DFT results

titanium tin selenide (TiSn3Se8), free-standing 2D crystal, +1.5% in-plane uniaxial strain perpendicular to the shortest lattice vector, other dimensions fixed / PBEsol / density of states within about 0.2 eV of the Fermi level 0.173 states/eV per atom / energy relative to the unstrained cell 1.633 meV/atom / uniaxial stress, positive in tension 0.841 N/m
As3Ga2In4P3 (P3m1) / HSE06 / volume 25.2 Å³ per atom
titanium niobium oxide (Ti3NbO8) (Cmmm) / LDA / volume 9.1 Å³ per atom
cobalt iron nickel sulfide (Co2FeNiS6) (R3), +1.5% uniaxial strain parallel to [0001] / r2SCAN / theoretical band gap 0.00 eV
lithium magnesium yttrium sulfide (Li2MgY3S6) (C2/m) / r2SCAN / formation energy -2.08 eV per atom
SrNbNO2 (I4/mcm) / HSE06 / volume 12.9 Å³ per atom
AgCrF2Te (P4/mmm), parallel spin alignment / r2SCAN / magnetic moment 0.67 μB per atom
AsCa2O6Ru (C2/m) / r2SCAN / density 5.294 g/cm³ / mean distance to the nearest neighbour 1.953 Å / lattice constant a 9.316 Å / lattice constant b 5.318 Å / lattice constant c 5.407 Å / β of the conventional cell 124.4 °